Calculated properties

Cd2HfCl6 (space group P-1); HSE06+D3; formation energy: -1.5 eV per atom
NaCuIn2O4 (space group P-3m1); DFT-r2SCAN; formation energy: -1.6 eV per atom
CaCdZn4 (space group P-6m2); DFT-r2SCAN; formation energy: -0.2 eV per atom
InBO3 (space group Pnnm); DFT-r2SCAN; formation energy: -2.2 eV per atom
CaPdN (space group P4/mmm); DFT-r2SCAN; formation energy: -0.6 eV per atom
K2Tl2V2O7 (space group P-3m1); DFT-r2SCAN; formation energy: -2.2 eV per atom
Ac2SnTe4Se3 (space group Ama2); r²SCAN+rVV10; formation energy: -1.3 eV per atom
Au3Zn2Sn (space group P-3m1); DFT-r2SCAN; formation energy: -0.1 eV per atom
NH4InBr2 (space group P-4m2); r²SCAN+rVV10; formation energy: -0.6 eV per atom
Li3Ba (space group P-3m1); DFT-r2SCAN; formation energy: 0.0 eV per atom
HgHCO3 (space group C2/m); HSE06+D3; formation energy: -1.0 eV per atom
Tl2Ge4O9 (space group P6_3/m); DFT-r2SCAN; formation energy: -1.6 eV per atom
Ca2AuIn (space group Fm-3m); DFT-r2SCAN; formation energy: -0.6 eV per atom
Th4Os3 (space group I-43d); DFT-r2SCAN; formation energy: -0.3 eV per atom
K4BaP2Se (space group I4/mcm); r²SCAN+rVV10; formation energy: -0.9 eV per atom
MgZnGa (space group P4/nmm); DFT-PBEsol; formation energy: -0.1 eV per atom
KAlBr4 (space group I4_1/a); r²SCAN+rVV10; formation energy: -1.6 eV per atom
Th3Bi2Te (space group P4/mmm); r²SCAN+rVV10; formation energy: -0.9 eV per atom
NaLaSnSe4 (space group Pmc2_1); r²SCAN+rVV10; formation energy: -1.3 eV per atom
FeOCl-type ScOCl (space group Pmmn); DFT-HSE06; formation energy: -3.2 eV per atom; vs measured: formation enthalpy -957.3 kJ/mol (298 K)
Pt3B2 (space group R-3c); DFT-PBE; formation energy: -0.2 eV per atom
MgBe2As2 (space group P-3m1); DFT-r2SCAN; formation energy: -0.4 eV per atom
BiPtI (space group R-3m); r²SCAN+rVV10; formation energy: -0.2 eV per atom
Li4SrN2 (space group I41/amd); DFT-r2SCAN; formation energy: -0.5 eV per atom